1. Hf2Ni2Rh4B [I4/mmm]: DFT (r2SCAN) C11 379 GPa, C12 137 GPa, C13 177 GPa, C33 335 GPa, C44 99.0 GPa, C66 79.8 GPa
2. LiAlP4O12 [Pbcn]: DFT (r2SCAN) C44 24.3 GPa, C55 39.7 GPa, C66 60.5 GPa
3. Fe3Al2Ge3 [P-1]: DFT (r2SCAN) C24 27.7 GPa, C25 4.0 GPa, C26 -10.0 GPa, C34 -8.5 GPa, C35 7.3 GPa, C36 15.3 GPa
4. C12H24N10O8Zn [P-1]: r2SCAN+rVV10 C45 3.0 GPa, C46 0.0 GPa, C56 2.2 GPa
5. Ag2Nb4O7(SeO3)4 [P-1]: DFT (r2SCAN) C45 7.1 GPa, C46 -2.4 GPa, C56 -1.8 GPa
6. Cr2B [C2/m]: DFT (r2SCAN) C46 -23.5 GPa
7. Ca8Fe5Al3O20 [P1]: r2SCAN+U C45 0.4 GPa, C46 -0.3 GPa, C56 7.4 GPa
8. RuZn8 [I4/mmm]: DFT (r2SCAN) C11 158 GPa, C12 82.7 GPa, C13 108 GPa, C33 141 GPa, C44 67.4 GPa, C66 34.4 GPa
9. C20H16MnN6O10 [P-1]: r2SCAN+rVV10 C45 -4.0 GPa, C46 -7.8 GPa, C56 1.8 GPa
10. Am2OCl8 [Immm]: r2SCAN+rVV10 C44 3.1 GPa, C55 4.4 GPa, C66 1.3 GPa
11. FeAlCrO4 [C2/c]: r2SCAN+U C44 112 GPa, C55 111 GPa, C66 112 GPa, C15 9.4 GPa, C25 16.0 GPa, C35 16.2 GPa
12. Cu6TaVS8 [P-4m2]: DFT (r2SCAN) C11 78.9 GPa, C12 37.1 GPa, C13 17.1 GPa, C33 99.1 GPa, C44 20.8 GPa, C66 40.9 GPa
13. Lu2Nb2O7 [Fd-3m]: DFT (r2SCAN) C11 356 GPa, C12 116 GPa, C44 74.2 GPa
14. VNiIr [Cm]: DFT (r2SCAN) C44 178 GPa, C55 105 GPa, C66 146 GPa, C15 33.4 GPa, C25 -1.0 GPa, C35 -31.9 GPa
15. monoclinic gadolinium aluminum borate [C2]: DFT (r2SCAN) C46 12.3 GPa
16. dichromium phosphide [P-62m]: DFT (r2SCAN) C11 239 GPa, C12 67.9 GPa, C13 47.0 GPa, C33 170 GPa, C44 71.1 GPa
17. LaCuTeSe [P21/c]: r2SCAN+rVV10 C44 41.2 GPa, C55 29.0 GPa, C66 38.9 GPa, C15 -1.6 GPa, C25 -1.1 GPa, C35 -2.7 GPa
18. V2Rh3Ir3 [Amm2]: DFT (r2SCAN) C44 187 GPa, C55 137 GPa, C66 138 GPa
19. LaPd2GaGe [P4/nmm]: DFT (r2SCAN) C11 163 GPa, C12 65.5 GPa, C13 106 GPa, C33 144 GPa, C44 43.6 GPa, C66 13.2 GPa
20. YMnRuC2 [I-4m2]: DFT (r2SCAN) C11 288 GPa, C12 125 GPa, C13 94.4 GPa, C33 226 GPa, C44 17.7 GPa, C66 146 GPa
21. BiPd2Se3 [P-3m1]: DFT (r2SCAN) C11 79.3 GPa, C12 51.1 GPa, C13 46.1 GPa, C33 74.3 GPa, C44 31.7 GPa, C14 4.9 GPa
22. Ti3RhP2 [P-4m2]: DFT (r2SCAN) C11 275 GPa, C12 158 GPa, C13 108 GPa, C33 355 GPa, C44 74.9 GPa, C66 95.6 GPa
23. C7H15NO4 [P21]: r2SCAN+rVV10 C44 15.4 GPa, C55 7.1 GPa, C66 10.9 GPa, C15 0.3 GPa, C25 -0.6 GPa, C35 1.5 GPa
24. Zn2InSb2 [P-3m1]: r2SCAN+rVV10 (remark: elastically unstable) C11 77.3 GPa, C12 49.4 GPa, C13 32.8 GPa, C33 76.3 GPa, C44 0.2 GPa, C14 -6.7 GPa